Calculated properties

| Formula | Space group | System | Theory | Remark | Result |
|---|---|---|---|---|---|
| Si dangling-bond defect backed by Ge, O and Si, one each, near the interface of HfO2/SiO2 on Si0.75Ge0.25(001) strained to Si | - | 0.6 Å into the Si0.75Ge0.25 from interface 1, the upper (001) face of Si0.75Ge0.25 against SiO2, total charge 0, reaction: among the atoms of Si-Cl + H2O, a step that breaks Si-Cl and O-H and forms Si-O, Hf-Cl and O-H | DFT-HSE06 | one path at one site in one model; not checked against measurements | E_rel of the initial state (ref. charge-neutral passivated site alone and free H2O) 0.35 eV; energy of the final state with respect to the neutral passivated site alone and a free H2O molecule -1.74 eV |
| Si(100)-(2×1), with one H on each dimer atom | - | reaction Si-H* + MoOCl4 → Si-(MoOCl4·H)*, 1.18 nm² cell | r²SCAN+rVV10 | - | d(H–Mo) of the new bond in the product 1.65 Å; d(O–Si) of the new bond in the product 1.68 Å |
| C2H6 adsorbed on Si-terminated NiSi2(111) | - | - | rev-vdW-DF2 | this method missed its lab check | surface binding energy of the adsorbate, Eb (negative if bound) -0.21 eV; formation energy (reference species: CH4(g), H2(g)) 0.51 eV |
| C2H6 over hydroxylated h-La2O3(0001) (hexagonal, 10.0 OH per nm²) | - | intact molecule, surface coverage 0.83 nm^-2 | r²SCAN+rVV10 | one of several forms of this termination; the surface is metastable, as it has a lower form | slab deformation energy 0.01 eV; deformation energy of the adsorbate 0.00 eV; interaction energy of the deformed adsorbate and surface -0.35 eV; dispersion component of the adsorption energy from the nonlocal correlation functional -0.21 eV |
| HCl adsorbed on GaN(0001), with OH on three in four of the top Ga atoms and H2O on the rest | - | coverage 0.95 per nm², intact | RPBE-D3//r²SCAN+rVV10 | not checked against measurements; the slab has an unscreened polarization field; the surface is metastable, as it has a lower form; at best metastable, as a reacted form is lower in r2SCAN+rVV10 | adsorption energy, negative when adsorption is favourable -0.37 eV |
| an isolated pair of neutral S and Y atoms | - | lowest electronic state found, classical scattering by the repulsive part of the potential, by centre-of-mass energy | scalar-relativistic CCSD(T) | not checked against measurements; less sure, as one determinant describes the pair poorly | σMT(E = 100 eV) 4.06 Å²; σMT(E = 300 eV) 2.41 Å²; σMT(E = 1000 eV) 1.15 Å²; σMT(E = 3000 eV) 0.550 Å² |
| isolated neutral C–Tl diatomic system | - | μ < 0 if Tl is δ−, lowest-energy electronic solution found | scalar-relativistic r²SCAN | - | net electric dipole at a pair distance of 1.1 Å 0.90 D; net electric dipole at a pair distance of 1.2 Å 1.47 D; net electric dipole at a pair distance of 1.3 Å 1.93 D; net electric dipole at a pair distance of 1.4 Å 2.28 D; net electric dipole at a pair distance of 1.5 Å 2.55 D; net electric dipole at a pair distance of 1.6 Å 2.77 D |
| alpha-tin monoxide | P4/nmm | As on the O site (AsO) | DFT-HSE06 | - | dNN(As–Sn) at q = -1 2.58 Å; Δr(As) from the lattice site, q = -1 0.08 Å |
| hydrogen interstitial defect in amorphous In-Ga-Zn oxide of metal composition In:Ga:Zn = 2:1:1 | - | EF at the CBM, referenced to ½H2 | DFT-r2SCAN | a learned potential made the glass; not checked against measurements | inter-sample standard deviation of the defect formation energy at its most stable site, charge +1 0.14 eV; s.d. across samples of the lowest-energy-site defect formation energy (charge state -1, hydride-only data for charge state -1) 0.16 eV |
| sapphire (alumina) | - | S on the O site (SO), total magnetization (μB): 1 for q = +3, 0 for q = +2, metastable minimum for q = +2 | DD-r²SCAN | it has rearranged away from the named sites; one charge is never the lowest (negative U); one vibration describes it poorly; such values missed their lab check | Huang–Rhys factor on the q = +3 potential energy surface, starting from the q = +2 structure 62; 1D effective phonon energy ħΩ, charge +3, +3/+2 CCD 28 meV; Huang–Rhys factor on the q = +2 potential energy surface, starting from the q = +3 structure 78; 1D effective phonon energy ħΩ, charge +2, +3/+2 CCD 34 meV; emission FWHM at 0 K for electron capture in charge state +3 0.66 eV |
| the reaction CHCHCCH2O* → CCHCCH2O* + H* on Ru(10-11) | - | - | harmonic transition-state theory on optB88-vdW//rev-vdW-DF2 | the same calculation in rev-vdW-DF2 missed its lab check on barriers | decadic logarithm of the forward rate coefficient in s⁻¹ at 200 °C 5.8; decadic logarithm of the forward rate coefficient in s⁻¹ at 300 °C 7.1; decadic logarithm of the forward rate coefficient in s⁻¹ at 400 °C 8.0; log10 of the reverse rate constant in s⁻¹ at 300 °C, per site at unit coverages 6.1 |
| W(110) (clean surface) | - | reaction C5HF6O2* + H2 → Hhfac + H* at a full inhibitor layer of hexafluoroacetylacetone (enol) (bound by Hhfac → C5HO2F6* + ½ H2; 2.0 per nm²), 10 Pa gas pressure, 1.48 nm² cell | transition-state theory on r²SCAN+rVV10 | this method missed its lab check on layers' densities and losses; the adsorbed molecule has a nearly broken bond | Arrhenius activation energy of the reaction from the adsorbed state at 250 °C 1.39 eV; log10(ν / s⁻¹) of the reaction out of the adsorbed state at 250 °C 12.7; log10[k(250 °C)/s⁻¹] for the adsorbed precursor state reacting -0.7 |
| amorphous SiO2 with 4.1 OH per nm² | - | inhibitor layer of (tert-butyl)(dimethylamino)dimethylsilane (bound by SiMe2(tBu)(NMe2) + H* → SiC6H15* + C2H7N), 1.45 nm² cell | r²SCAN+rVV10 | this method missed its lab check on layers' densities and losses; one patch of a glass that a learned potential made; the slab has a lower form | saturation density of molecules, until sites are exhausted or further molecules bind over 0.6 eV more weakly than the first 2.1 molecules per nm² |
| amorphous multicomponent oxide with In, Ga and Zn cations in a mole ratio of 1:2:1 | - | O atom (bonded to 2 In and 2 Zn; 2.92 Å from the defect) at an O vacancy (charge +2; the missing O was bonded to 2 Ga and 1 Zn; nearest metals Zn at 2.2 Å, Ga at 2.3 Å, Ga at 2.6 Å, Zn at 3.3 Å and Zn at 3.5 Å) | LAK on r²SCAN geometries | such values missed their lab check; a learned potential made the glass | C_Q(¹⁷O) 1.91 MHz |
| zinc-blende GaAs | F-43m | Ag on Ga's site | DFT-HSE06 | a further charge may be stable | most positive stable charge 0.00 e; lowest stable defect charge state -2 e |
| (Sc, Nb)-codoped t-HfO2 (P42/nmc) with dopants on 12.5% and 12.5% of cation sites, respectively | - | zero external stress, random alloy modelled by one Hf24Sc4Nb4O64 SQS | r²SCAN+rVV10 | - | ECN(O) 3.2; mean O bond length 2.108 Å |
| Mo(110) (clean surface) | - | reaction Ru(C6H6)(chd) → C12H13Ru* + H* (by C-H scission; Ru(C6H6)(chd) = (benzene)(1,3-cyclohexadiene)ruthenium), 10 Pa gas pressure, 1.12 nm² cell | transition-state theory on optB88-vdW//r²SCAN+rVV10 | r2SCAN+rVV10 missed its lab check on sticking probabilities | log10 of the backward rate constant (s⁻¹) at 250 °C -2.0; log10 γ (γ = reaction probability per collision) at 250 °C 0.0 |
| zinc-blende SiGe | F-43m | Pt on Si's site, an ordered alloy, net spin 1 μB at charge +1 and 2 μB at charge 0 | HISS | the same atoms are lower as another defect; the spin is unsure; from an extrapolated curve; such barriers missed their lab check, and real ones can be far lower | classical electron trapping barrier from configuration-coordinate potential energy curves, defect charge +1 before capture 1.43 eV; classical activation energy for hole capture at charge 0, from the CC diagram 0.15 eV |
| gaseous BF3(OH2) | - | name: aquatrifluoroboron | ωB97M-V//ωB97X-D3(BJ) | not checked against measurements; unsure, as CCSD(T) disagrees | vertical IE 13.96 eV |
| a-Al2O3/a-InGaZn4O7 interface with a nearby oxygen vacancy | - | 0.2 Å into the amorphous Al2O3 from interface 1, total charge +2, reaction: H in the O vacancy + H on a nearby anion → the vacancy + H2 | DFT-r2SCAN | one path at one site in one model; not checked against measurements | forward activation energy 1.43 eV; reverse reaction barrier 0.24 eV; EFS − EIS 1.19 eV |
| the gas-phase reaction Ru(C6H6)(chd) → Ru(chd) + C6H6 | - | chd: 1,3-cyclohexadiene | PBE0-D3(BJ) | not checked against measurements | reaction enthalpy ΔrH at T = 298 K 298.7 kJ mol⁻¹; ΔrS(298 K, 1 bar) 175 J/(mol K) |
| wurtzite AlN | - | (0001) film at 0% biaxial strain | DFT-PBEsol | not checked against measurements | lattice constant a 3.113 Å; c-axis lattice constant 4.983 Å |
| InAs (F-43m) with Sn on 6.25% of the In sites (1.1×10²¹ cm⁻³) | - | periodic array of neutral dopants, at the undoped r2SCAN+rVV10 lattice, no spin-orbit coupling | LAK on r²SCAN geometries | the same calculation in HSE06 missed its lab check; the mass is rough, as the band is strongly mixed; the sampled k-points may miss some valleys | electron optical effective mass 0.279 m₀; unscreened free-carrier plasma energy 2.34 eV |
| a stack of WSe2, MoSe2 and WSe2 (bottom to top) in AbA CaC AbA stacking | - | sites lettered from the bottom, anions in capitals, strained to a common lattice | HSE06 on r²SCAN+rVV10 geometries | not checked against measurements | Ev(Γ) vs. top-surface vacuum level -5.416 eV; projected weight of the highest-energy valence band state on layer 1 from the bottom 26 %; projected weight of the highest-energy valence band state on layer 2 from the bottom 48 %; projected weight of the highest-energy valence band state on layer 3 from the bottom 26 %; E_CBM(K) − E_vac (top side) -3.830 eV; proportion of the conduction-band-edge state localised in layer 1 from the bottom 0.00 % |